Q: What does TASK on r²SCAN+rVV10 geometries give for Cl-doped 2H-MoSe₂ (P63/mmc) with 1% of Se sites substituted (3.2×10²⁰ cm⁻³) (bulk van der Waals crystal, ordered neutral dopants, lattice fixed at undoped-host r2SCAN+rVV10 values, 3m site, without spin-orbit coupling) (remark: not checked against measurements)?
A: The computed host bandgap before doping is 1.223 eV.

Q: What does r2SCAN meta-GGA give for InAlP₂ (space group P-4m2) with 12.5% of the In atoms replaced by Cd (1.4×10²¹ cm⁻³) (ordered alloy, neutral dopants in a periodic supercell, undoped r2SCAN lattice parameters, without SOC) (remark: not checked against measurements)?
A: The computed host bandgap before doping is 1.919 eV.